Computed values

We ran r2SCAN meta-GGA on Sc4N2S3 (space group C2/m) and found that its band gap pressure coefficient is -33.3 meV/GPa, its calculated band gap volume deformation potential is 3.28 eV, its calculated hydrostatic deformation potential of the lowest direct gap (dE/d ln V) is 3.52 eV and its bulk modulus (K) is 98.7 GPa.
When orthorhombic carnegieite NaAlSiO4 is calculated with r2SCAN meta-GGA, the ratio of bulk modulus to shear modulus is 1.57, the longitudinal sound velocity is 6.62 km s⁻¹, the shear wave velocity is 3.88 km s⁻¹, the average sound speed v_avg is 4.31 km s⁻¹, the Debye characteristic temperature is 542 K and the κ_min is 1.4 W/(m·K).
We ran r2SCAN meta-GGA on V6GaGe (space group Pm-3) and found that its volume is 14 Å³/atom.
We ran r2SCAN meta-GGA on Fe5Si3 (space group Im-3m) and found that its volume-normalized absorption cross section of a small nanosphere in water (400–700 nm) is 10 μm²/μm³ and its volume-normalized absorption cross section of a small nanosphere in water (700–1350 nm) is 2.3 μm²/μm³.
When Ba2HfSe3S (space group Immm) is calculated with r²SCAN+rVV10 shifted to the HSE06 gap, the n (E ∥ a, λ = 589 nm) is 2.92, the b-axis refractive index at 589 nm is 3.01 and the refractive index along the c axis at 589 nm is 2.94.
We ran r2SCAN meta-GGA on Zr3FeSi3 (space group C2/m) and found that its bulk modulus B is 147 GPa.
We ran r²SCAN+U on SrLaMnTiO6 (space group P2/c) and found that its Mn local moment is 3.46 Bohr magnetons.
When Sr2CrN3 (space group Cmcm) is calculated with r2SCAN meta-GGA, the bare plasma frequency ω_pl is 2.16 eV, the rms Fermi velocity ⟨v_F²⟩^(1/2) is 2.97 ×10⁵ m/s, the ρλ is 35.0 ×10⁻¹⁶ Ω m², the smallest intraband plasma frequency is 0.89 eV, the maximum plasma frequency is 3.31 eV and the ρ_0λ along the best axis is 16.5 ×10⁻¹⁶ Ω m².
When Mn2Pt6B (space group Fm-3m) is calculated with r2SCAN meta-GGA, the absolute value of the spin moment μ_S at the Mn site (SOC included) is 4.30 Bohr magnetons and the total spin moment (SOC included) is 9.47 μB per formula unit.
We ran r²SCAN shifted to the HSE06 gap on ScIn(PO4)2 (space group I-4m2) and found that its n(E ⊥ c) at 589 nm is 1.79 and its refractive index along the c axis at 589 nm is 1.86.
When manganese diselenide (space group Cmce) is calculated with r²SCAN+rVV10, the bare plasma frequency ω_pl is 2.02 eV, the rms Fermi velocity ⟨v_F²⟩^(1/2) is 3.57 ×10⁵ m/s, the ρλ is 45.4 ×10⁻¹⁶ Ω m², the smallest intraband plasma frequency is 1.84 eV, the maximum plasma frequency is 2.23 eV and the ρ_0λ along the best axis is 37.4 ×10⁻¹⁶ Ω m².
We ran r2SCAN meta-GGA on GdPd3 (space group Pm-3m) and found that its absorptive part of the interband relative permittivity at 0.5 eV is 3.6, its absorptive part of the interband relative permittivity at 0.75 eV is 0.67, its absorptive part of the interband relative permittivity at 1 eV is 0.37, its absorptive part of the interband relative permittivity at 1.25 eV is 3.3, its absorptive part of the interband relative permittivity at 1.5 eV is 14 and its absorptive part of the interband relative permittivity at 2 eV is 10.